Calculated properties

LaNb₃S₆ in P6₃22, no. 182, temperature: 900, carriers: holes, doping: 19 by r²SCAN -> μh (AMSET, 900 K, second-best axis) 17 cm² V⁻¹ s⁻¹, fraction of hole scattering due to polar phonons in the pure crystal at 900 K 97 %, inverse hole lifetime due to polar phonons in the impurity-free crystal at 900 K 147.2 per ps, AMSET carrier mobility at a p-type doping level of 10¹⁹ cm⁻³ and T = 900 K 11 cm² V⁻¹ s⁻¹, AMSET-predicted p-type electrical conductivity at a carrier density of 10¹⁹ cm⁻³ and T = 900 K 18 S/cm, maximum p-type power factor along the best axis at 900 K from AMSET 26.1 μW/(cm K²)
BaSbTe₃ in P2₁2₁2₁, no. 19, temperature: 900, carriers: holes, doping: 19 by r²SCAN -> μh (AMSET, 900 K, second-best axis) 3 cm² V⁻¹ s⁻¹, fraction of hole scattering due to polar phonons in the pure crystal at 900 K 95 %, inverse hole lifetime due to polar phonons in the impurity-free crystal at 900 K 411.6 per ps, AMSET carrier mobility at a p-type doping level of 10¹⁹ cm⁻³ and T = 900 K 3 cm² V⁻¹ s⁻¹, AMSET-predicted p-type electrical conductivity at a carrier density of 10¹⁹ cm⁻³ and T = 900 K 5 S/cm, maximum p-type power factor along the best axis at 900 K from AMSET 7.6 μW/(cm K²)